We ran HSE06 on Na4OI2 (I4/mmm) and found that its calculated band gap is 3.66 eV.
We ran HSE06 on CeRbS₄Ti (No. 11) and found that its calculated band gap is 3.12 eV.
When At₂Cl₃Cs₅ (No. 12) is calculated with r2SCAN+rVV10, the calculated band gap is 3.99 eV.
We ran r2SCAN+rVV10 on C2H8N6O2 (Pna21) and found that its calculated band gap is 5.54 eV.
When AcK₂PuTe₄ (No. 10) is calculated with HSE06, the calculated band gap is 2.16 eV.
When La₂PtSi₃ (No. 69) is calculated with r2SCAN, the calculated band gap is 0.00 eV.
We ran HSE06 on AcF₈Na₂Y (No. 119) and found that its calculated band gap is 8.75 eV.
We ran HSE06 on F₇NiSr₂ (No. 14) and found that its calculated band gap is 3.30 eV.
We ran r2SCAN+rVV10 on Br₆CsKTh (No. 163) and found that its calculated band gap is 4.55 eV.
We ran r2SCAN on Y2VIr4Ge3 (P-4m2) and found that its calculated band gap is 0.00 eV.
We ran r2SCAN+rVV10 on C₄H₁₀Co₂Cs₂O₁₂P₄ (No. 14) and found that its calculated band gap is 2.49 eV.
We ran HSE06 on LiSn2F5 (Cc) and found that its calculated band gap is 4.19 eV.